Within an independent-particle absorption spectrum (r2SCAN, shifted to G0W0's gap), monoclinic indium orthoniobate is found to have a computed height of the onset of absorption above the band gap of 0.17 eV.